Computed values

tungsten (#229), niobium atoms randomly occupying tungsten lattice sites, 12.0 per 100 lattice sites, atoms at rest, averaged over directions | LDA + Kubo-Greenwood on PBEsol geometries (remark: the extrapolation to zero broadening is over 20% unsure; spin-orbit coupling, which is left out, would probably raise it) | residual resistivity: 3.1 μΩ cm | residual resistivity per defect concentration: 0.26 μΩ cm per % of sites
trinickel aluminide (#221), random vacancies on the Ni sublattice, 2.9 per 100 lattice sites, or 4% of the Ni sites, begun with parallel moments, atoms at rest, averaged over directions, two spin channels in parallel | PBEsol + Kubo-Greenwood (remark: the extrapolation to zero broadening is over 20% unsure; spin mixing could raise it; spin-orbit coupling, which is left out, would probably raise it; any ferromagnetism of this host is weak, and may not be real) | residual resistivity: 23.4 μΩ cm | residual resistivity per defect concentration: 8.1 μΩ cm per % of sites
nickel monoaluminide (#221), sulfur atoms randomly occupying aluminum lattice sites, 6.1 per 100 lattice sites, or 12% of the Al sites, atoms at rest, averaged over directions | PBEsol + Kubo-Greenwood (remark: many defects may have changed form on relaxing; not fully relaxed) | residual resistivity: 53.7 μΩ cm | residual resistivity per defect concentration: 8.8 μΩ cm per % of sites
pentatitanium trisilicide (#193), random vacancies on the Si sublattice, 6.2 per 100 lattice sites, or 17% of the Si sites, begun with parallel moments, atoms at rest, averaged over directions, two spin channels in parallel | PBEsol + Kubo-Greenwood (remark: spin mixing could raise it; may be somewhat high, as the method gives the perfect crystal a resistivity too; the host has few or slow carriers, so it may be off severalfold; relaxed without spin) | residual resistivity: 141 μΩ cm | residual resistivity per defect concentration: 23 μΩ cm per % of sites
a-Co₅₀Ta₅₀, melt-quenched, begun with parallel moments, atoms at rest, two spin channels in parallel | r2SCAN + Kubo-Greenwood on PBEsol geometries (remark: the same calculation in PBEsol missed its lab check on glasses; spin mixing could raise it; some moments ended antiparallel, which may not be the lowest order; this functional tends to overestimate metals' moments; a learned potential made the glass) | residual resistivity: 163 μΩ cm
aluminum (#225), tantalum atoms randomly occupying aluminum lattice sites, 5.8 per 100 lattice sites, atoms at rest, averaged over directions | PBEsol + Kubo-Greenwood | residual resistivity: 39.2 μΩ cm | residual resistivity per defect concentration: 6.8 μΩ cm per % of sites
cobalt aluminide (#221), aluminum atoms randomly occupying cobalt lattice sites, 11.8 per 100 lattice sites, or 24% of the Co sites, begun with parallel moments, atoms at rest, averaged over directions, two spin channels in parallel | PBEsol + Kubo-Greenwood (remark: spin mixing could raise it; functionals differ widely on it) | residual resistivity: 93.9 μΩ cm | residual resistivity per defect concentration: 8.0 μΩ cm per % of sites
molybdenum (#229), silver atoms randomly occupying molybdenum lattice sites, 6.0 per 100 lattice sites, atoms at rest, averaged over directions | PBEsol + Kubo-Greenwood | residual resistivity: 36.9 μΩ cm | residual resistivity per defect concentration: 6.1 μΩ cm per % of sites
copper dialuminide (#140), tantalum atoms randomly occupying aluminum lattice sites, 6.2 per 100 lattice sites, or 9% of the Al sites, atoms at rest, averaged over directions | r2SCAN + Kubo-Greenwood on PBEsol geometries | residual resistivity: 74.3 μΩ cm | residual resistivity per defect concentration: 12 μΩ cm per % of sites
Cu₂Al₃ (#164), copper atoms randomly occupying aluminum lattice sites, 6.0 per 100 lattice sites, or 10% of the Al sites, atoms at rest, averaged over directions | PBEsol + Kubo-Greenwood | residual resistivity: 12.5 μΩ cm | residual resistivity per defect concentration: 2.1 μΩ cm per % of sites
OsAl (#221), anti-site disordering, long-range order parameter 0.75, where 1 is ordered and 0 random, begun with parallel moments, atoms at rest, averaged over directions, two spin channels in parallel | PBEsol + Kubo-Greenwood (remark: not checked against measurements; spin mixing could raise it; spin-orbit coupling, which is left out, would probably raise it; relaxed without spin) | residual resistivity: 145 μΩ cm
Ru (P63/mmc), randomly placed Pt atoms on Ru sites, 12.0 per 100 lattice sites, atoms at rest, averaged over directions | PBEsol + Kubo-Greenwood | residual resistivity: 15.7 μΩ cm | residual resistivity per defect concentration: 1.3 μΩ cm per % of sites
ruthenium aluminide (#221), germanium atoms randomly occupying aluminum lattice sites, 25.0 per 100 lattice sites, or 50% of the Al sites, atoms at rest, averaged over directions | r2SCAN + Kubo-Greenwood on PBEsol geometries | residual resistivity: 7.3 μΩ cm | residual resistivity per defect concentration: 0.29 μΩ cm per % of sites